First-principles data

compound & space group & system & functional & remark & result & lab value \\
\hline
tetragonal Sc$_{2}$Rh$_{4}$Pt$_{2}$B & I4/mmm, no. 139 & neutral antisite Rh on the Pt sublattice (RhPt), 36-atom supercell, referenced to the pure elements & SevenNet-0 (machine-learned potential) & - & formation enthalpy 0.29 eV & - \\
orthorhombic La$_{2}$Pd$_{4}$Sn$_{3}$Ge & C222, no. 21 & Zn substitutional on Sn (ZnSn) (4-fold site), substituted fraction x = 1/9 & r2SCAN+D3(BJ) & - & DOS within ~0.4 eV of E$_{F}$ 0.541 states/eV per atom & - \\
Pd6Ag2B & Fm-3m & (111) surface, 13.9 Å film & hybrid DFT (HSE06) & - & calculated bandgap energy 0.00 eV & - \\
tetragonal Ni$_{4}$Cu$_{5}$ & I4/mmm, no. 139 & - & DFT (PBEsol) & - & bulk modulus B 195 GPa & - \\
NaSrAs & F-43m & (110) surface, 12.6 Å film & rVV10 & - & calculated direct band gap 0.768 eV & - \\
Cd3Hg2SeTe4 & Imm2 & (100) surface, 9.1 Å film & hybrid DFT (HSE06) & - & valence band maximum below the vacuum level 5.62 eV & - \\
anatase TiO2 & I41/amd & Bi substituting for Ti, 1 in 10 & hybrid DFT (HSE06) & - & calculated largest gap near E$_{F}$ 1.884 eV; calculated E$_{LUMO}$ − E$_{HOMO}$ 0.900 eV; total magnetization of the cell 1 μB; largest local magnetic moment (spin contribution) 0.167 μB & undoped TiO2 (anatase, I41/amd): band gap 3.3 eV \\
tetragonal BaSrMn$_{2}$O$_{5}$ & P4/mmm, no. 123 & neutral interstitial Sr (Sr$_{\mathrm{i}}$), 36-atom simulation cell & DFT (r2SCAN) & not the ground state & DOS within ~0.4 eV of E$_{F}$ 0.129 states/eV per atom; DOS spin polarization near E$_{F}$ 99.64 %; total magnetization of the cell 34 μB; largest local magnetic moment (spin contribution) 3.588 μB & - \\
monoclinic Ru$_{6}$ZnSi$_{5}$ & C2/m, no. 12 & neutral Si vacancy defect (VSi) (site 2 of 3), 24-atom simulation cell & DFT (r2SCAN) & - & DOS within ~0.4 eV of E$_{F}$ 0.560 states/eV per atom & - \\
(110) monoclinic Ti$_{3}$Al$_{7}$ surface & C2/m, no. 12 & 11.2 Å thin film & DFT (r2SCAN) & - & DOS within ~0.2 eV of E$_{F}$ 0.463 states/eV per atom & - \\
hexagonal YCuAl & P$\bar{6}$2m, no. 189 & neutral Cu vacancy defect (VCu) (next to 6 Al and 3 Y), 27-atom supercell, referenced to the pure elements & PET-OMAD-S (machine-learned potential) & - & formation enthalpy 1.46 eV & - \\
InGa$_{2}$Te$_{3}$ & - & neutral antisite Ga on the Te sublattice (GaTe) (site 6 of 6) in a sheet, 36-atom simulation cell & DFT (r2SCAN) & doubtful & total magnetization of the cell 1 μB & - \\